First-principles data

At the PBEsol ΔSCF on r²SCAN+rVV10 geometries level, an Al atom (bonded to 2 C and Cl, and to O of the surface) of intact adsorbed AlMe2Cl on non-crystalline SiO2 carrying 4.1 Si-CH3 terminations per nm² of surface (surface coverage 0.69 nm⁻²) (remark: not checked against measurements; one small patch, and a learned potential made the glass) shows a shift in Al 2p3/2 binding energy from that of Al bonded to 2 C and Cl in gas-phase dimethylaluminum chloride (DMAC) of -2.27 eV.